DFT results

1. TlMnFeF$_6$ [C2/c, monoclinic]: PBE+U maximum local spin moment 4.660 μ_B
2. SiO2 [P6222], -0.8% biaxial strain in the (11-20) plane: PBE (11$\bar{2}$0) out-of-plane strain 0.813 %
3. B2 TiZn: PBEsol (remark: without LO-TO splitting) highest-frequency Γ mode without LO–TO splitting 234 1/cm
4. TaNbN [P3m1]: r2SCAN+D3(BJ)-ATM+SOC electronic density of states near the Fermi level (within about 0.2 eV) 0.373 states/eV per atom, mean Fermi velocity ⟨v$_F$⟩ 6.431 10⁵ m/s